DFT results

Within MACE-MPA-0 (machine-learned potential), Zr2FePt3 [R-3m] is found to have a volume per atom of 17.1 A^3/atom. Within rev-vdW-DF2, trigonal Sn$_2$Si$_4$C$_5$Ge [P3m1, no. 156] is found to have a volume per atom of 13.9 A^3/atom. Within PBEsol, tetragonal Li$_4$Ti$_2$SiGeO$_{10}$ [P$\bar{4}$m2, no. 115] (+1.2% biaxial strain in the (001) plane) is found to have a volume per atom of 10.5 A^3/atom. Within PET-MAD-S 1.6 (machine-learned potential), HfZrSiGe [Pm] (+2% biaxial strain in the (001) plane) is found to have a volume per atom of 18.3 A^3/atom.